{"compound": "magnesium oxide", "space_group": "Fm-3m, #225", "system": "Na_Mg–Ti_Mg pair, charge -1, spin 1, about C2v symmetry, nucleus: Na with 6 O at 2.21 to 2.23 Å, part of the defect, 2.96 Å from the atom with the most spin", "method": "HSE06", "²³Na quadrupolar coupling constant C_Q [MHz]": 0.38, "Voronoi atomic spin population ρ [electrons]": 0.003}